thortveitite-type Mn2P2O7 [C2/m] was studied in r2SCAN meta-GGA, where its calculated band gap equals 3.6 eV.